the elementary step HCOOH* → HCO* + OH* over Rh(111) in the presence of 6.0 preadsorbed CO species per nm² (simulation cell of 1.01 nm² in the surface plane) was studied in rev-vdW-DF2 (remark: not checked against measurements), where its ΔEr (each adsorbed species calculated separately) equals 0.16 eV.